Q: What does r2SCAN meta-GGA give for a chlorine atom occupying an oxygen lattice site (Cl_{O}) in monoclinic zirconia [P21/c] (defect charge +3, O site with CN = 3, host d(O–Zr) = 2.05–2.16 Å) (remark: metastable, as the same atoms form a lower defect)?
A: The atoms-in-molecules (AIM) charge of one oxygen atom 2.8 Å from the defect's center is -1.34 e, the atoms-in-molecules (AIM) charge of one zirconium atom 2.8 Å from the defect's center is 2.64 e, the 2-atom average of the O net atomic charge (Bader) at 2.9 Å from the defect center is -1.33 e, the atoms-in-molecules (AIM) charge of one oxygen atom 3.0 Å from the defect's center is -1.35 e, the atoms-in-molecules (AIM) charge of one oxygen atom 3.2 Å from the defect's center is -1.35 e and the atoms-in-molecules (AIM) charge of one zirconium atom 3.2 Å from the defect's center is 2.66 e.

Q: What does r2SCAN+rVV10 on rescaled rev-vdW-DF2 geometries give for subsurface interstitial O under the Ni-terminated δ-Ni2Si(100) surface (cell axes with b < a < c, 1.9 O/nm², most stable site 2.15–4.3 Å below the surface) (remark: the same calculation in rev-vdW-DF2 missed its lab check on pure metals)?
A: The energy relative to adsorbed O is 2.82 eV.

Q: What does rev-vdW-DF2//r2SCAN+rVV10 give for the reaction Ge-H* + SiH2(NEt2)2 → Ge-SiH2(NEt2)* + HNEt2 (ligand exchange on a hydrogen-ended surface) on Ge(100) (2×1) surface with two H per dimer, one on each dimer atom (1.28 nm² slab cell) (remark: not checked against measurements; a lower path may exist)?
A: The surface reaction barrier from the adsorbed reactant, E_act is 0.51 eV, the TS energy vs. separated reactants is -0.07 eV, the Ea,rev (from adsorbed products) is 0.30 eV and the effective energy barrier including the desorption step (largest climb from any state to any later state) is 0.51 eV.

Task: estimate the rev-vdW-DF2 result for solid Co(hfac)2(H2O)2 (molecular crystal, SG C2/c, 2 f.u./primitive cell) (remark: this method missed its lab check on differences between like compounds; probably too high, as the crystal has no thermal expansion or disorder; the crystal has an imaginary mode; a very soft mode may overstate the entropy and pressure).
Answer: entropy of sublimation at 298 K and 1 bar 306 J/(mol K)

Q: What does r2SCAN+rVV10 give for the etch step *Al + *OH + HCl(g) → *Al-Cl + H2O(g) (HCl turning OH into H2O; once the site has reacted with 1 HCl) on pristine amorphous Al2O3 (at a site with one Al that starts bonded to O at 1.78, O at 1.79, O at 1.86, O at 1.89 and O at 1.90 Å, 1.11 nm² cell) (remark: one patch of a glass that a learned potential made)?
A: The d(Al–Cl) of the new bond in the product is 2.38 Å.

Q: What does LAK on r2SCAN geometries give for F-43m BP with [C_B] = 2.7×10²¹ cm⁻³ (6.25% of B sites) (without spin-orbit coupling, periodic arrangement of neutral dopant atoms, undoped bulk r2SCAN cell dimensions) (remark: not checked against measurements; the Fermi level is uncertain)?
A: The Fermi energy measured from the bottom of the conduction band is 0.445 eV.

Task: estimate the ωB97M-V/SMD//B3LYP-D4 result for the aqueous cleavage of the Si-Ge bond of SiH(GeH3)(OH)-GeH3 (a cluster model of SiGe) by OH⁻ with N(CH3)4⁺ (3 further explicit waters, etchant at 1 mol/L, its parts already together, associative path) (remark: this method missed its lab check).
Answer: ΔEel(separated reactants → reactant complex) -86.7 kJ mol⁻¹, relative electronic energy of TS1 (Si–O bond forming, separated reactants = 0) -32.5 kJ mol⁻¹, first-intermediate (adduct) electronic energy relative to the free reactants -74.3 kJ mol⁻¹, TS2 electronic energy (Si-Ge bond breaks, vs. free reactants) -73.7 kJ mol⁻¹, Eel(INT2, bond cleaved, new group on the center) − Eel(separated reactants) -101.7 kJ mol⁻¹ and electronic energy of TS3 (H transfer) relative to the separated reactants -74.5 kJ mol⁻¹

Q: What does r2SCAN on r2SCAN+rVV10 geometries give for a surface Mo atom (bonded to 10 Mo, and to C of the adsorbate; level with the adsorbate-free surface's top heavy atom; one of 3 alike) beside reacted ZnMe2 (split into CH3Zn (on Mo) and CH3 (on Mo)) on pristine molybdenum (110) substrate (adsorbed at an areal density of 0.89/nm²) (remark: other products may be lower)?
A: The Bader effective charge of molybdenum in the ground state is 0.13 e, the net Bader charge of the core-ionized molybdenum atom, core-hole charge included is -0.31 e and the peak-to-peak variation of the initial-state molybdenum 3d5/2 shift among like atoms is 0.06 eV.

Q: What does DFT (PBEsol) give for the band of the O-H stretch of weakly hydrogen-bonded OH bonded to three La (the higher in wavenumber of 2 such; 2 modes per cell) at the reacting site after the step O-H* + HfCl4 → O-HfCl3* + HCl on hydroxylated (0001) face of La2O3 in the hexagonal phase with an areal density of 10.0 OH per nm² (lateral cell size 1.2 nm²) (remark: not checked against measurements; one of several forms of this termination; the product may have lower forms; rough, from few k-points)?
A: The infrared band strength per cell, summed over the two in-plane axes is 420 km/mol.

Task: estimate the r2SCAN meta-GGA result for V_O with added S near the a-HfO2/a-SiO2 interface (distance from interface 1 into the amorphous HfO2: 0.3 Å) (remark: one site in one model; a lower structure may be missing; not checked against measurements).
Answer: dissociation energy for release of a free S atom, EF at midgap of a-HfO2 4.73 eV

Task: estimate the r2SCAN-D4/SMD//B3LYP-D4 result for the aqueous reaction SiF3(Si(GeH3)(SiH3)2) + H2O2 → SiF3(OSi(GeH3)(SiH3)2) + H2O (undissociated molecules at 1 mol/L in pure water, no explicit solvent) (remark: checked against only a few measurements).
Answer: change in Gibbs energy on reaction at 25 °C -489.8 kJ mol⁻¹

Task: estimate the HSE06 hybrid DFT result for the nitrogen self-interstitial neighboring a scandium atom occupying a gallium lattice site (N_{i}–Sc_{Ga}) in wurtzite gallium nitride (charge +2, spin 1/2, about Cs symmetry, nucleus: N with 1 N at 1.18 Å, 1 Ga at 2.04 Å and 1 Sc at 2.37 Å, part of the defect and with the most spin, mean of 2 alike).
Answer: ¹⁴N A-tensor eigenvalue of smallest magnitude -9.42 MHz, ¹⁴N HFC principal value Aii (second largest in magnitude) -9.64 MHz, A(¹⁴N) principal value (largest in magnitude) 55.9 MHz and part of the ¹⁴N hyperfine constant a_iso due to core-electron spin polarization -20.8 MHz

Q: What does r2SCAN+rVV10 give for a parallel bilayer of MgBr2 on GaSe with its upper layer shifted 5/12 of the cell's long diagonal from AbbA AbC stacking (sites lettered from the bottom, anions in capitals, strained to a common lattice, AbbA BcA is at 1/3) (remark: not checked against measurements)?
A: The E_rel vs. AbbA BcA stacking is 6.58 meV per unit cell, the perpendicular distance between facing atomic planes of neighbouring layers is 3.391 Å and the electrostatic potential difference (vacuum above minus vacuum below) is 95.6 mV.

Q: What does PBE0-D3(BJ)//ωB97X-D3(BJ) give for the gas-phase dissociative ionization e⁻ + SbMe2(NHtBu) → SbMe2 + NHtBu⁺ (rearranged) + 2 e⁻ (remark: not checked against measurements)?
A: The thermodynamic energy threshold E_thr at 0 K is 7.39 eV.

Task: estimate the B3LYP-D4/C-PCM result for the second transition state in the aqueous oxidation of the Si-Sb bond of SiH2(OH)-SbH2 (a cluster model of antimony-doped silicon) by H2O2 with F⁻ (3 further explicit waters, etchant at 1 mol/L, its parts already together, multistep oxidation; at this point: Si-Sb breaks) (remark: the vibrations don't confirm a saddle).
Answer: distance between the central Si and the leaving Sb 3.753 Å and imaginary frequency (absolute value) 30 cm-1

Q: What does rev-vdW-DF2 give for the band of the Si-O stretch of OH bonded to La and Si (mixed with the motion of the slab's own bonds; the higher in wavenumber of 2 such; one mode per cell) at the reacting site after the step La-O-H* + HfCl4 → La-O-HfCl3* + HCl (earlier: LaCp3 binds at O-H and loses Cp as CpH, then H2O replaces the grafted group's Cp with OH, releasing CpH (twice)) on α-cristobalite SiO2(101) with a single-silanol density of 4.9 nm⁻² (lateral cell size 1.6 nm²) (remark: such values missed their lab check in r2SCAN+rVV10; the product may have lower forms)?
A: The ω_harm is 920 cm-1.

Task: estimate the HISS result for a tantalum atom occupying a hafnium lattice site neighboring a tin atom occupying a hafnium lattice site (Ta_{Hf}–Sn_{Hf}) in monoclinic hafnium oxide [P21/c] (N↑ − N↓ equivalent to 1 μB at q = 0 and 0 μB at q = -1) (remark: one charge is never the lowest (negative U); such barriers missed their lab check, and real ones can be far lower).
Answer: Eb,n (classical, CC diagram, q = 0 before capture) 0.14 eV and Marcus barrier for electron capture in charge state 0 0.08 eV

Task: estimate the ωB97M-V/SMD//B3LYP-D4 result for the aqueous cleavage of the Ti-O bond of Ti(OH)F2-OTi(OH)3 (a cluster model of TiO2) by H3PO4 (3 further explicit waters, etchant at 1 mol/L, a path on which the metal first binds the new group) (remark: this method missed its lab check; includes the metal's uptake of water; the metal may hold too few waters; forms with a further bridge, which can be much lower, were left out).
Answer: ΔG(separated reactants → Int3, 25 °C) with the bond unbroken and a new metal-bound group other than H₂O -45.0 kJ mol⁻¹, Gibbs free energy change at 25 °C on going from the separated reactants to transition state 4 (breaking of the Ti-O bond) -9.3 kJ mol⁻¹ and relative free energy of the product complex (PC) at 25 °C, with the sum of the isolated reactants set to zero -28.0 kJ mol⁻¹

Q: What does PBE0-D3(BJ)/SMD//B3LYP-D4 give for H2F3⁻ attack on cluster-modeled low-k organosilicate (Si(CH3)2(OH)-OSi(OH)3) in water with Si-O bond rupture (3 additional explicit H₂O, etchant at 1 mol L⁻¹, associative reaction path) (remark: this method missed its lab check; the change with temperature is unreliable)?
A: The log10 of the per-bond transition state theory rate in s⁻¹ at 80 °C in 1 M etchant is 0.5.

Task: estimate the PBE0-D3(BJ)/SMD//B3LYP-D4 with 12 explicit outer waters result for the complex formation equilibrium [Ce(H2O)8]³⁺ + C4H5NO4²⁻ ⇄ [Ce(C4H5NO4)(H2O)6]⁺ + 2 H2O in aqueous medium (ligand, in any protonation state: L-aspartate) (remark: the same calculation in ωB97M-V/SMD missed its lab check; the method's mean absolute error on like measurements is 3.3 log units).
Answer: log stability constant (log₁₀ K) at 25 °C 9.6

Q: What does r2SCAN meta-GGA give for an O atom (bonded to 4 Zn; 2.47 Å from the defect) at an O vacancy holding two H (charge 0; as two H on metals; the missing O was bonded to 1 Ga and 3 Zn; nearest metals Zn at 2.0 Å, Ga at 2.2 Å, Zn at 2.3 Å, Zn at 2.3 Å and Ga at 3.3 Å) in amorphous gallium zinc oxide with an atomic Ga:Zn ratio of 1:2 (remark: not checked against measurements; a learned potential made the glass; with the core hole its sign may differ)?
A: The initial-state O 1s core-level shift (CLS) from the mean O binding energy in the defect-free film is -0.11 eV and the defect-induced initial-state shift in the O 1s binding energy of the same atom is -0.11 eV.

Q: What does PBEsol on rescaled r2SCAN geometries give for a free-standing 1.5 nm diameter [100] nanowire of Os2Al3 [I4/mmm] (40 atoms/cell, cell formula Al24Os16, 300 K, I ∥ wire axis) (remark: not checked against measurements; functionals differ widely on its moments; its moments gain little, and may vanish with more k-points)?
A: The ballistic Landauer conductance is 14.6 G₀, the Sharvin conductance per unit area is 0.642 ×10¹⁵ S/m², the ballistic conductance per unit area normalised by its bulk value is 1.15 and the electrical conductivity normalized to the bulk value for the same constant relaxation time is 0.761.

Task: estimate the DFT (PBEsol) result for interstitial As in Si2N2O [Cmc21] (in the lowest form on its migration path) (remark: a rival form or path lies close; not checked against measurements).
Answer: relaxation volume in charge state +1 with the Fermi level at the valence band maximum 5.6 Å^3 and defect relaxation volume in charge state +1 at EF = E_CBM 16.0 Å^3

Task: estimate the HSE06+D3(BJ) result for S_O near the a-HfO2/monolayer MoS2 interface (within a-HfO2, 1.4 Å beyond interface 2, first shell of 4 Hf) (remark: one site in one model; this method missed its lab check).
Answer: isotropic HFCC (33S) of the atom with the largest spin population, charge state +1 23.4 MHz

Q: What does r2SCAN meta-GGA give for the O atom (of those within 4 Å) whose 1s level changes most at an O vacancy (charge +2) in non-crystalline In–Ga–Zn oxide with [In]:[Ga]:[Zn] = 5:1:3 (remark: such values missed their lab check; a learned potential made the glass; some sites aren't minima in HSE06; some sites include a lasting rearrangement of the glass)?
A: The site-averaged magnitude of C_Q for ¹⁷O (27 sites) is 3.25 MHz, the min abs(C_Q) of ¹⁷O over 27 sites is 1.44 MHz, the ¹⁷O C_Q magnitude (max of 27 sites) is 6.07 MHz, the ¹⁷O NQCC (C_Q) magnitude scatter (1σ, N = 27 sites) is 1.42 MHz, the absolute value of C_Q(¹⁷O), averaged over the 6 sites with 2 In + 2 Zn coordination is 2.50 MHz and the absolute value of C_Q(¹⁷O), averaged over the 5 sites with 3 In + 1 Zn coordination is 2.03 MHz.

Task: estimate the r2SCAN meta-GGA result for an H interstitial near the interface of fully strained Al0.25Ga0.75N on GaN(0001) (5.3 Å into the GaN from interface 1, the Ga face, (0001), of GaN against Al0.25Ga0.75N, bonded to 1 N at charge +1, bonded to 3 Ga at charge -1, Fermi level at the VBM of GaN, against H2 molecules) (remark: one site in one model; its depth differs with its charge; not checked against measurements).
Answer: formation energy for a defect charge of +1 -0.10 eV

Task: estimate the RPBE on r2SCAN geometries result for vacancy-mediated migration of silver in gold (Au) [Fm-3m] (substituting for Au, as a complex with a vacant Au site) (remark: the same calculation in r2SCAN missed its lab check on differences between solutes).
Answer: Ea for diffusion, equilibrium cv 0.79 eV and Q at fixed vacancy concentration 0.50 eV

Q: What does HSE06 hybrid DFT give for interstitial H near the interface of Al2O3 on cation-terminated In0.5Ga0.5As(001) (0.4 Å into the amorphous Al2O3 from interface 1, the upper cation-terminated (001) face of In0.5Ga0.5As against Al2O3, bonded to 1 O at charge +1, bonded to 1 In at charge -1) (remark: one site in one model)?
A: The total spin magnetisation in charge state +1 is 0.00 μB, the H–O bond length, the shortest bond of the H atom, in charge state +1 is 0.973 Å and the IAO charge of the H atom, charge state +1 is 0.38 e.

Q: What does PBE0-D3(BJ)/SMD//B3LYP-D4 give for the oxidation of the Ge–Si linkage in the SiGe model compound Ge(GeH3)(SiH3)(OH)–SiH3 with AcOOH in H2O (with 3 extra water molecules treated explicitly, 1 mol L⁻¹ etchant, oxidation via a multistep mechanism) (remark: this method missed its lab check; the change with temperature is unreliable; the vibrations don't confirm a saddle; ωB97M-V's barriers for Ge and SiGe are far above those from measured etch rates)?
A: The log10 of the per-bond transition state theory rate in s⁻¹ at 80 °C in 1 M etchant is 0.5.

Q: What does r2SCAN+rVV10 give for a single Co adatom at an A step (with a square microfacet) of Mg(0001) (remark: the adatom is metastable, as it's lower once it enters or rearranges the surface)?
A: The step-foot site energy referenced to the terrace is -0.887 eV.

Q: What does r2SCAN+rVV10 give for a slab model of the monoclinic ZrO2 (111) surface (P21/c, free-standing, 6 cation layers) (bare, 1 Al_Zr + 1 H_i per 49 Å² cell, dopants in the second cation layer) (remark: this method missed its lab check)?
A: The dopant site energy relative to the mid-film position (negative = more stable) is -0.294 eV per Al.

Task: estimate the ωB97M-V//ωB97X-D3(BJ) result for the gas-phase abstraction Pt(MeCp)(CH3)3 + CF3 → Pt(MeCp)(CH2)(CH3)2 + CHF3.
Answer: Eckart tunneling correction factor for the highest transition state at 100 °C 3.8, Eckart tunneling correction factor for the highest transition state at 200 °C 2.4, Eckart tunneling correction factor for the highest transition state at 300 °C 1.8 and Eckart tunneling correction factor for the highest transition state at 400 °C 1.6